amorphous SiO2 with 4.1 OH/nm², MoCl5 adsorbed on a full inhibitor layer of (dimethylamino)trimethylsilane (bound by SiMe3(NMe2) + H* → SiC3H9* + C2H7N; 2.8 per nm²), less one molecule per cell,, 1.45 nm² cell by transition-state theory on optB88-vdW//r2SCAN+rVV10 (remark: not checked against measurements; one patch of a glass that a learned potential made; the slab has a lower form; with estimated vibrations) → Arrhenius activation energy of molecular desorption (400 °C) 0.71 eV, log10 of the rate constant of molecular desorption in s⁻¹ (250 °C) 9.6, log10 of the rate constant of molecular desorption in s⁻¹ (400 °C) 11.2, log10 of the rate constant of molecular desorption in s⁻¹ (550 °C) 12.2